Calculated properties

[r²SCAN+rVV10] a free-standing (001) film of 10 cation layers cut from rutile (P42/mnm) TiO2, 2×2 cell, with 8 H2O taken up on each face per 84 Å² cell (remark: not checked against measurements): change from the bulk in the spacing between cation layers 1 and 2 (counted from the surface, mean of both faces) = -3.4 %, change from the bulk in the spacing between cation layers 2 and 3 (counted from the surface, mean of both faces) = 3.4 %, change from the bulk in the spacing between cation layers 3 and 4 (counted from the surface, mean of both faces) = -2.7 %, change from the bulk in the spacing between cation layers 4 and 5 (counted from the surface, mean of both faces) = 2.7 %, change from the bulk in the spacing between cation layers 5 and 6 (counted from the surface, mean of both faces) = -2.5 %
[r²SCAN+rVV10] unsupported 8-cation-layer Hf0.5Zr0.5O2 (011) slab cleaved from the monoclinic P21/c phase, Hf/Zr alternating plane by plane, after adsorption of 5 H2O per side per 38 Å² cell (remark: not checked against measurements): change from the bulk in the spacing between cation layers 1 and 2 (counted from the surface, mean of both faces) = 2.8 %, change from the bulk in the spacing between cation layers 2 and 3 (counted from the surface, mean of both faces) = -0.8 %, change from the bulk in the spacing between cation layers 3 and 4 (counted from the surface, mean of both faces) = 2.0 %, change from the bulk in the spacing between cation layers 4 and 5 (counted from the surface, mean of both faces) = -0.4 %
[r²SCAN+rVV10] a free-standing (-101) film of 8 cation layers cut from monoclinic (P21/c) HfO2, in-plane lattice relaxed, with areas as cut, bare (remark: this method missed its lab check): change from the bulk in the spacing between cation layers 1 and 2 (counted from the surface, mean of both faces) = -9.2 %, change from the bulk in the spacing between cation layers 2 and 3 (counted from the surface, mean of both faces) = -0.5 %, change from the bulk in the spacing between cation layers 3 and 4 (counted from the surface, mean of both faces) = 1.0 %, change from the bulk in the spacing between cation layers 4 and 5 (counted from the surface, mean of both faces) = -1.2 %
[r²SCAN+rVV10] a free-standing (110) film of 8 cation layers cut from polar orthorhombic (Pca21) ZrO2, polar axis c, with 3 H2O taken up on each face per 37 Å² cell (remark: not checked against measurements): change from the bulk in the spacing between cation layers 1 and 2 (counted from the surface, mean of both faces) = 2.1 %, change from the bulk in the spacing between cation layers 2 and 3 (counted from the surface, mean of both faces) = -1.3 %, change from the bulk in the spacing between cation layers 3 and 4 (counted from the surface, mean of both faces) = 1.6 %, change from the bulk in the spacing between cation layers 4 and 5 (counted from the surface, mean of both faces) = -0.8 %
[r²SCAN+rVV10] a free-standing (100) film of 4 cation layers cut from α-PbO2-type (Pbcn) GeO2, indexed on a 4.3 × 5.3 × 4.8 Å cell, bare (remark: this method missed its lab check): change from the bulk in the spacing between cation layers 1 and 2 (counted from the surface, mean of both faces) = -1.6 %, change from the bulk in the spacing between cation layers 2 and 3 (counted from the surface, mean of both faces) = -0.5 %
[r²SCAN+rVV10] substrate-free alpha-Al2O3 film (R-3c corundum) with (10-10) orientation and 12 layers of cations, orientation given for a 4.8 × 4.8 × 13.0 Å bulk cell, excess oxygen bound as peroxide, 2 O per 62 Å² cell on each surface (remark: not checked against measurements): change from the bulk in the spacing between cation layers 1 and 2 (counted from the surface, mean of both faces) = 5.9 %, change from the bulk in the spacing between cation layers 2 and 3 (counted from the surface, mean of both faces) = 2.1 %, change from the bulk in the spacing between cation layers 3 and 4 (counted from the surface, mean of both faces) = -2.0 %, change from the bulk in the spacing between cation layers 4 and 5 (counted from the surface, mean of both faces) = 1.2 %, change from the bulk in the spacing between cation layers 5 and 6 (counted from the surface, mean of both faces) = -0.8 %, change from the bulk in the spacing between cation layers 6 and 7 (counted from the surface, mean of both faces) = 0.5 %
[r²SCAN+rVV10] a free-standing (110) film of 10 cation layers cut from rock salt (Fm-3m) GaN, bare (remark: this method missed its lab check; it may have no barrier to the lower form; only metastable): change from the bulk in the spacing between cation layers 1 and 2 (counted from the surface, mean of both faces) = -13.2 %, change from the bulk in the spacing between cation layers 2 and 3 (counted from the surface, mean of both faces) = 10.0 %, change from the bulk in the spacing between cation layers 3 and 4 (counted from the surface, mean of both faces) = -4.5 %, change from the bulk in the spacing between cation layers 4 and 5 (counted from the surface, mean of both faces) = 3.0 %, change from the bulk in the spacing between cation layers 5 and 6 (counted from the surface, mean of both faces) = -2.4 %